DFT results

formula; symmetry; system; theory; remark; result
MoSi2-type Zr₂Pd (100); I4/mmm; 5.0 Å film; r2SCAN; doubtful: the cell's symmetry or starting geometry may have kept it from a lower structure; vacuum work function 3.6 eV
Na₃Cl₂Br; P-6m2; -; PBE; without LO-TO splitting; highest-frequency Γ mode without LO–TO splitting 233 cm-1
AlCu (001); C2/m; 4.3 Å film; rVV10; doubtful: it includes the strain energy of another functional's geometry; E_surf 1.3 J m⁻²
CrSBr; Pmmn; sheet, 1 layer; r2SCAN; -; net magnetization 1.0 μ_B/atom